ordered Ba0.5Sr0.5TiO3 [I4mm, no. 107], O(1s) photoemission peak; HSE06; binding energy E_B (E_VBM = 0) 526.39 eV
La5B4N9 [Pbcm]; r²SCAN; c_v at 298 K 0.345 J/(g K)
SrCo2V2O8 [I41cd], at 300 K; r2SCAN+U; 3rd-order/2nd-order force ratio in percent for thermal displacements with classical statistics 15; Γ_4ph as a percentage of Γ_total for heat-carrying phonons 10; 100 × κ_C/(κ_P + κ_C) 39
AsBaFZn [P4/nmm, no. 129]; HSE06 with spin–orbit coupling; intrinsic Seebeck coefficient at 600 K with DOS scattering -709 μV/K; intrinsic Seebeck coefficient at 900 K with DOS scattering -505 μV/K
ordered Mg0.25Zn0.75Te [I-42m, no. 121]; r2SCAN+rVV10 and r2SCAN; C11 66.1 GPa; C12 39.5 GPa; C13 39.7 GPa; C33 65.9 GPa; C44 28.2 GPa; C66 28.2 GPa
AgHf2TeO8 [Cmmm], at 600 K; r²SCAN; frequency at which the normalised accumulated lattice thermal conductivity reaches 50% 76 cm-1; frequency at which the normalised accumulated lattice thermal conductivity reaches 90% 239 cm-1
CoO8P2Sr [C2/m, no. 12]; r2SCAN+U; formation energy relative to the convex hull 88 meV/atom; calculated density 3.91 g/cc
lautite (AsCuS), conduction electrons; HSE06 with spin–orbit coupling; highest power factor normalised by the relaxation time at 300 K with a Seebeck coefficient of magnitude no less than 100 microvolts per K 15 ×10¹⁰ W/(m K² s)